Compound; Space group; System; Functional; E_surf [J/m^2]
Heusler Cu2HfAl; Fm-3m; (211) surface; r2SCAN meta-GGA; 1.97
monoclinic Ac₅Te₇; C2/m, monoclinic; (101) surface plane; r2SCAN+rVV10; 0.54